Calculated properties

formula	case	functional	remark	dissociation energy at 0 K [eV]
gas-phase dissociation MoCl4(NMe2)⁻ → MoCl4⁻ + NMe2	-	ωB97M-V//ωB97X-D3(BJ)	not checked against measurements; far from the other functionals	2.47
dissociation of gaseous Rh(CO)(PH₃)⁻ into Rh(PH₃)⁻ and CO	-	ωB97M-V//ωB97X-D3(BJ)	not checked against measurements; unsure, as CCSD(T) disagrees; a ground state's spin is unsure	2.47
gas-phase dissociation TaCl2(OMe)⁻ → TaCl2⁻ + OCH3	-	ωB97M-V//ωB97X-D3(BJ)	not checked against measurements; a ground state's spin is unsure	4.20
gas-phase dissociation Ir(allyl)(CO)⁺ → Ir(CO)⁺ + allyl	-	ωB97M-V//ωB97X-D3(BJ)	not checked against measurements; unsure, as CCSD(T) disagrees	4.01
cleavage of free CF₃CH₂CH₃⁺ into CF₃ and C₂H₅ with the charge remaining on CF₃	parent molecule: 1,1,1-trifluoropropane	ωB97M-V//ωB97X-D3(BJ)	not checked against measurements	1.77
unimolecular decomposition CBr₂⁻ → Br + CBr⁻ in vacuum	-	ωB97M-V//ωB97X-D3(BJ)	not checked against measurements	3.06
dissociation of gaseous RuF₂(CO)₂⁻ into RuF₂(CO)⁻ and CO	-	ωB97M-V//ωB97X-D3(BJ)	not checked against measurements	1.64
the gas-phase dissociation Ag(allyl)⁻ → Ag⁻ + allyl	-	ωB97M-V//ωB97X-D3(BJ)	not checked against measurements	0.90